{"compound": "ScAl", "space_group": "Pm-3m", "system": "randomly placed Sc atoms on Al sites, 6.1 per 100 lattice sites, or 12% of the Al sites, begun with parallel moments, atoms at rest, averaged over directions", "method": "LDA + Kubo-Greenwood on PBEsol geometries", "remark": "relaxed without spin", "residual resistivity of one spin channel alone (spin parallel to the starting moments) [μΩ cm]": 290, "residual resistivity of one spin channel alone (spin antiparallel to the starting moments) [μΩ cm]": 290}